Crystal; Symmetry; Case; Method; Remark; Result
zinc blende AlN with Zn on 12.5% of the cation sites and Mo on 4.17% of the cation sites; -; stress-free, one quasi-random Al40Zn6Mo2N48 cell; r2SCAN+rVV10; not checked against measurements; unit-cell parameter a 4.410 Å
clean W(110); -; "tetrakis(dimethylamido)hafnium adsorbed on a full inhibitor layer of methoxytrimethylsilane (bound by SiMe3(OMe) → SiC4H11O* + ½ H2; 2.7 per nm²), 1.48 nm² surface unit cell"; transition-state theory on r2SCAN+rVV10; "not checked against measurements; with estimated vibrations"; log10[k_des,mol (s⁻¹)] at 150 °C 12.5
GaN; -; Ga-site Pb (PbGa), charge-state-specific ground-state geometry; HSE06; not checked against measurements; "relaxation volume of the defect with charge -1, electron chemical potential at the VBM 16.5 Å³; trace of the relaxation volume tensor for q = -1, E_F at the CBM 10.4 Å³; gradient of formation energy against tensile biaxial strain, (001) plane, charge -1, p-type limit (E_F at VBM) -269 meV/%; dE_f/dε (uniaxial stress ∥ [100], tensile ε > 0, q = -1, E_F = E_VBM) -91 meV/%"
C adatom on Rh(111) already carrying 4.0 N atoms/nm²; -; 1.01 nm² surface supercell; optB88-vdW//rev-vdW-DF2; "the same calculation in rev-vdW-DF2 missed its lab check on clean surfaces; the layer rearranges into a higher form than its reference, and a lower one may exist"; "formation energy referenced to gas-phase CH4 and H2 1.86 eV; coverage-induced change in adsorption energy from the clean surface (positive if weaker) 0.39 eV"
bare monoclinic HfO2(-111); -; "Cl atom (bonded to Si; Cl-Si 2.12 Å) of intact adsorbed SiCl4, coverage 0.76 per nm²"; r2SCAN on r2SCAN+rVV10 geometries; at best metastable, as a reacted form is lower; "ground-state Bader charge of Cl -0.72 e; Bader charge of Cl with the core hole (hole charge included) 0.03 e; ΔN_Bader of the adsorbate (core-hole state minus ground state, overestimates charge transfer) 0.15"
the reaction SiCl3I* → SiCl3* + I* on Si-terminated NbSi2(10-12); -; -; harmonic transition-state theory on RPBE//rev-vdW-DF2; the reactant is unbound in this method, so this means little; "log10(k_f/s⁻¹) at 200 °C 9.1; log10(k_f/s⁻¹) at 300 °C 9.7; log10(k_f/s⁻¹) at 400 °C 10.2"
gas-phase reaction Cr(PF3)4 → Cr(PF3)3 + PF3; -; -; ωB97M-V//PBE0-D3(BJ); "this method missed its lab check; unsure, as CCSD(T) disagrees; a ground state's spin is unsure"; "bond dissociation enthalpy (BDE) at 298 K 123.6 kJ/mol; Gibbs free energy of reaction at 298 K and 1 bar 54 kJ/mol; Gibbs free energy of reaction at 500 K and 1 bar 7 kJ/mol; Gibbs free energy of reaction at 700 K and 1 bar -40 kJ/mol"
pristine TiN(100); -; "reaction [C6H6N]* + MoCl5 → Cl* + [C6H6N]MoCl4 at a full inhibitor layer of aniline (bound by aniline → C6H6N* + ½ H2; 4.5 per nm²), A = 1.78 nm², P = 10 Pa"; transition-state theory on r2SCAN+rVV10; "not checked against measurements; from a constrained structure, not a true saddle; its electronic state is in doubt; other bonds change too; the adsorbed precursor is ionized, so this holds only at about one per cell; the top may be a constrained point on the way into the layer; with estimated vibrations"; "lg(A/s⁻¹) for the forward reaction of the adsorbed reactant, T = 400 °C 11.2; log10[k(400 °C)/s⁻¹] for the adsorbed precursor state reacting -1.7"
initially clean Cu(110) after adsorption of 2.8 N atoms per nm²; -; reaction 1/2 N2(g) → N(surface), surface unit cell of 0.72 nm²; rev-vdW-DF2//r2SCAN+rVV10; r2SCAN+rVV10 missed its lab check; "mean energy of reaction for building up this coverage from zero 0.81 eV; average ΔE of reaction over the coverage range from 1.4 per nm² to the present coverage 0.70 eV"
loss of one H atom from adsorbed CH3CC to the surface, forming CH2CC* and H*, on Al-terminated CuAl2(001) (θ phase); -; -; harmonic transition-state theory on rev-vdW-DF2; "this method missed its lab check on barriers; the surface itself rearranges"; "log10(k_f/s⁻¹) at 200 °C 2.7; log10(k_f/s⁻¹) at 300 °C 4.6; log10(k_f/s⁻¹) at 400 °C 5.9; log10 of the reverse reaction rate per site in s⁻¹ at unit coverages and 300 °C 4.4"
β-Si3N4(0001) with surface group densities of 6.0 nm⁻² for NH2 and 6.0 nm⁻² for NH; -; etch step (*N)2(*NH)Si(OH) + HF(g) → (*N)2(*NH)SiF + H2O(g) (HF replacing OH), 1.50 nm² supercell; HSE06-D3(BJ)//r2SCAN+rVV10 with a ωB97M-V cluster correction; r2SCAN+rVV10 missed its lab check on barriers; "reaction barrier measured from the adsorbed initial state 1.66 eV; saddle-point energy relative to the separated-reactant asymptote 1.01 eV; reverse barrier height measured from the adsorbed product state 1.72 eV"
aqueous oxidation of the Si-H bond of Si(SiH3)3-H (a cluster model of silicon) by H2O2 with F⁻; -; 3 further explicit waters, etchant at 1 mol/L, its parts already together, a second alternative to the lowest path found, one-step oxidation; r2SCAN-D4/SMD//B3LYP-D4; this method missed its lab check; Gibbs free energy barrier at 25 °C (largest rise from the reactants or any preceding minimum) 88.3 kJ/mol
rupture of the silicon–silicon bond in a Si(SiH3)F2-SiH3 cluster representing silicon by HF together with acetic acid in aqueous medium; -; 3 more waters included explicitly, 1 mol dm⁻³ etchant with its components already associated, proceeds associatively, not by the lowest path found; r2SCAN-D4/SMD//B3LYP-D4; this method missed its lab check; Gibbs free energy barrier at 25 °C (largest rise from the reactants or any preceding minimum) 72.9 kJ/mol
fragmentation of surface-bound SiCl3N(CH3)2 into surface-bound N(CH3)2 and SiCl3 on the silicon-terminated (10-11) face of MoSi2 in its hexagonal form; -; -; r2SCAN+rVV10//rev-vdW-DF2; not checked against measurements; reaction energy for separately adsorbed reactants and products -0.54 eV
gas-phase ion-pair formation e⁻ + MoF5(SMe) → MoF5⁻ + SMe⁺ + e⁻; -; -; ωB97M-V//ωB97X-D3(BJ); "not checked against measurements; far from the other functionals"; thermochemical threshold at 0 K 6.93 eV
clean InP(110) with adsorbed CF2; -; molecular adsorption, coverage 0.68 nm⁻²; HSE06-D3//r2SCAN+rVV10; "the same calculation in r2SCAN+rVV10 missed its lab check; a bond of the surface opens"; E_ad (negative values indicate attraction to the surface) -1.20 eV
Ir(111), with a quarter layer of O in fcc hollows (2×2); -; "Cl atom (in Cl3Si; bonded to Si, and to Ir of the surface) of reacted Si2Cl6 (split into Cl2Si (on Ir and O), Cl3OSi (with O from the slab, on Ir) and Cl (on Ir)), coverage 0.98 per nm²"; RPBE ΔSCF on r2SCAN+rVV10 geometries; "its lab check passed, but had no case like this; other products may be lower"; binding energy of the Cl 2p3/2 photoemission line (zero at the Fermi level, calibrated using one measured line) 199.60 eV
model native oxide of W: a-WO3, 4.1 OH nm⁻²; -; reaction H2 → H* + H*, A = 1.46 nm², P = 10 Pa; transition-state theory on HSE06-D3(BJ)//r2SCAN+rVV10; "r2SCAN+rVV10 missed its lab check on barriers; one patch of a glass that a learned potential made; with estimated vibrations"; log10[k(250 °C)/s⁻¹] for the adsorbed precursor state reacting -4.3
the gas-phase dissociation SbO2Cl → SbOCl + O; -; -; PBE0-D3(BJ)//ωB97X-D3(BJ); not checked against measurements; BDE(0 K) 2.09 eV
interstitial O2 molecule in a-InGaO with In:Ga = 2:1; -; -; r2SCAN; "a learned potential made the glass; not checked against measurements, and a related check on crystals missed"; standard deviation over sites beside voids of the effective correlation energy U 0.49 eV
amorphous In-Ga-Zn oxide (In:Ga:Zn = 2:1:1); -; "O atom (bonded to 2 In, 1 Ga and 1 Zn; 2.97 Å from the defect) at an O vacancy holding one H (charge -1; as H on metal; the missing O was bonded to 3 In and 1 Zn; nearest metals Ga at 1.6 Å, In at 1.7 Å, In at 2.4 Å, Zn at 3.0 Å and In at 3.6 Å)"; HSE06 on r2SCAN geometries; "such values missed their lab check; a learned potential made the glass; metals trap two of the electrons, and in HSE06 such forms are almost never as stable as charge +1; the sign means little, as η is near 1"; oxygen-17 quadrupolar coupling C_Q -1.77 MHz
amorphous TiO2 surface with an OH density of 4.1 nm⁻²; -; "reaction O-[C6H11]* + Ru(EtCp)2 → O-Ru(EtCp)* + [C6H11]EtCp (Ru(EtCp)2 = bis(ethylcyclopentadienyl)ruthenium) at a full inhibitor layer of 3-hexyne (bound by hexyne + H* → C6H11*; 2.7 per nm²), 1.46 nm² surface unit cell"; rev-vdW-DF2//r2SCAN+rVV10; "not checked against measurements; one patch of a glass that a learned potential made; the separated products may be too high"; ΔE_rxn (separated reactants → separated products) 1.87 eV
free pair of neutral iron and gallium atoms; -; lowest-energy state found, with respect to the isolated atoms; scalar-relativistic Hartree-Fock; not checked against measurements; "two-body interaction energy at 0.6 Å separation 679.2 eV; two-body interaction energy at 0.7 Å separation 404.0 eV; two-body interaction energy at 0.8 Å separation 252.9 eV; two-body interaction energy at 0.9 Å separation 159.1 eV; two-body interaction energy at 1 Å separation 100.6 eV; two-body interaction energy at 1.1 Å separation 65.33 eV"
Pd⁻ production from gas-phase PdI by electron attachment with I atom loss; -; -; CCSD(T)//ωB97X-D3(BJ); "not checked against measurements; includes a large, rough spin-orbit shift"; thermochemical threshold at 0 K 1.49 eV
beta′-AgZn; Pm-3m; r2SCAN structure; LAK + Boltzmann transport with a constant mean free path; "the same calculation in r2SCAN missed its lab check; the mean Hall coefficient's sign depends on the scattering that is assumed"; ordinary low-field Hall coefficient R_H at 295 K (negative for electrons) 0.514 ×10⁻¹⁰ m³/C
zb-AlN:Yb with Yb on 33.3% of cation sites; -; unstressed, disorder represented by a single Al32Yb16N48 quasirandom cell; r2SCAN+rVV10; -; "effective coordination number of Al 4.0; mean bond length around Al 1.919 Å; effective coordination number of Yb 4.0; mean bond length around Yb 2.182 Å; effective coordination number of N 3.6; mean bond length around N 1.965 Å"
low-cristobalite SiO2(101) with 4.9 single silanol groups per square nanometre; -; "reaction Ta-O-H* + HfCl4 → Ta-O-HfCl3* + HCl (next cycle's ligand exchange; following O-H* + TaCl5 → O-TaCl4* + HCl and then O-TaCl4* + H2O → O-TaCl3(OH)* + HCl and then O-TaCl3(OH)* + H2O → O-TaCl2(OH)2* + HCl and then O-TaCl2(OH)2* + H2O → O-TaCl(OH)3* + HCl and then O-TaCl(OH)3* + H2O → O-Ta(OH)4* + HCl; the grafted Ta is bonded to one O and one OH of the surface), surface cell area 1.63 nm²"; HSE06-D3(BJ)//r2SCAN+rVV10; not checked against measurements; "adsorption energy before reaction, E(adsorbed) − E(separated) -2.17 eV; ΔE_rxn from the separated reactants to the separated products -1.01 eV; reaction energy at the most stable site found, from separated reactants to separated products -1.13 eV; E(adsorbed products) − E(separated reactants), before desorption -1.24 eV; desorption energy E_des (gaseous product) 0.23 eV"
anatase TiO2:B,Ta (1 B and 1 Ta at Ti sites, 8-formula-unit cell); -; most stable configuration found, cell and ions fully relaxed, P1 symmetry, ideal anatase axes (a ≤ b), single-domain response at fixed strain, T = 0 K; LDA; "the same calculation in r2SCAN+rVV10 missed its lab check; the cell is polar, so this may be a frozen ferroelectric's response"; "large-signal permittivity along b over ±1 MV/cm 40.7; electric-field-induced polarisation at 1 MV/cm along the stiffer of +b and −b 3.48 μC/cm²; b-axis energy storage density (ESD) at 1 MV/cm in the stiffer sense 1.72 J/cm³; induced dipole moment per unit volume at 1 MV/cm along the dielectrically softer sense of b 3.55 μC/cm²; stored energy density U under an electric field of 1 MV/cm in the more polarizable sense along b 1.78 J/cm³"
vacant O site near the boundary between non-crystalline Al2O3 and non-crystalline In3GaZn2O8; -; depth in a-In3GaZn2O8 = 1.3 Å, relative to interface 1; HSE06; "one site in one model; shallow levels aren't counted; a nearby site is lower; a lower state of another sort isn't counted; a lower structure may be missing"; charge state stable throughout the band gap of amorphous In3GaZn2O8 2 e
Si; -; N–C defect pair (N(Si)–C(i)), charge-state-specific ground-state geometry; HSE06; -; "lowest principal elastic dipole moment at charge +1 and E_F = E_v (positive sign: defect expands the lattice) -23.2 eV; middle principal elastic dipole moment at charge +1, Fermi level at VBM (sign convention: positive expands the crystal) -10.5 eV; largest eigenvalue of the defect force-dipole tensor at charge +1, with the Fermi level at the valence band edge (positive when the defect expands the lattice) -0.5 eV"
InGaZnO4 in the amorphous state; -; "O vacancy (charge +1; the missing O was bonded to 1 In, 1 Ga and 1 Zn; nearest metals Ga at 1.7 Å, Zn at 2.1 Å, In at 2.4 Å, Zn at 3.0 Å and Ga at 3.5 Å)"; HSE06; "not checked against measurements; a learned potential made the glass"; energy relative to the average of the two neighboring charge states (positive if this form is never stable) 0.62 eV
gas-phase DEA channel SnCl2(py) + e⁻ → SnCl2⁻ + py; -; py: pyridine; r2SCAN-D4//ωB97X-D3(BJ); not checked against measurements; thermochemical threshold at 0 K -0.62 eV